With BSE on r2SCAN, we obtain for POF3 (P-3m1) a phosphorus K-edge XANES linear dichroic signal of 1.707 Mb and a redshift of the first phosphorus K-edge peak from the conduction band onset by the Bethe-Salpeter equation of 3.5 eV. With BSE on r2SCAN, we obtain for PClF2 (P21/m) a phosphorus K-edge XANES linear dichroic signal of 1.902 Mb and a redshift of the first phosphorus K-edge peak from the conduction band onset by the Bethe-Salpeter equation of 5.6 eV.